RPBE run on GB diffusion of Mg in the Σ5 (210)[001] symmetric tilt GB of fcc Rh (remark: the same calculation in r2SCAN missed its lab check) finished: segregation energy from its most stable site in bulk Rh (negative if bound) = -0.46 eV